{"formula": "Zr4N5", "sg": "C2/m", "case": "interstitial H", "xc": "DFT-r2SCAN", "Δμ_tot of the cell upon incorporation of a single H atom [μB]": 0.00}
{"formula": "Rh₄Si₅", "sg": "P2₁/m, No. 11", "case": "interstitial H atom", "xc": "revTPSS", "Δμ_tot of the cell upon incorporation of a single H atom [μB]": 0.00}
{"formula": "GaPb4", "sg": "I4/m", "case": "interstitial H", "xc": "DFT-r2SCAN", "Δμ_tot of the cell upon incorporation of a single H atom [μB]": 0.00}
{"formula": "MgAg₅Hg₂", "sg": "Pbam, No. 55", "case": "interstitial H atom", "xc": "BEEF-vdW", "Δμ_tot of the cell upon incorporation of a single H atom [μB]": 0.00}
{"formula": "CoAl2", "sg": "Fd-3m", "case": "interstitial H", "xc": "revTPSS", "Δμ_tot of the cell upon incorporation of a single H atom [μB]": 0.00}
{"formula": "Ru2P", "sg": "Pnma", "case": "interstitial H", "xc": "DFT-r2SCAN", "Δμ_tot of the cell upon incorporation of a single H atom [μB]": 0.00}
{"formula": "D1a WNi₄", "case": "interstitial H atom", "xc": "DFT-r2SCAN", "Δμ_tot of the cell upon incorporation of a single H atom [μB]": 0.00}
{"formula": "Ca₅Ge₃", "sg": "I4/mcm, No. 140", "case": "interstitial H atom", "xc": "DFT-r2SCAN", "Δμ_tot of the cell upon incorporation of a single H atom [μB]": 0.00}
{"formula": "TaNbC", "sg": "P3m1, No. 156", "case": "interstitial H atom", "xc": "revTPSS", "Δμ_tot of the cell upon incorporation of a single H atom [μB]": 0.00}
{"formula": "HfTi₂C₃", "sg": "Immm, No. 71", "case": "interstitial H atom", "xc": "DFT-r2SCAN", "Δμ_tot of the cell upon incorporation of a single H atom [μB]": 0.00}
{"formula": "SrMg₄Pd", "sg": "Pmma, No. 51", "case": "interstitial H atom", "xc": "revTPSS", "Δμ_tot of the cell upon incorporation of a single H atom [μB]": 0.00}
{"formula": "zeta′-Ag₂Ga", "case": "interstitial H atom", "xc": "MS2", "Δμ_tot of the cell upon incorporation of a single H atom [μB]": 0.00}